First-principles data

rev-vdW-DF2 gives an iron atom occupying a vanadium lattice site (next to 3 Ge and 7 Si) in ordered VMoGe<sub>1.5</sub>Si<sub>2.5</sub> (No. 38) (1 out of 6) (remark: doubtful: it includes the strain energy of another functional's geometry) an energy of substitution of 0.8 eV.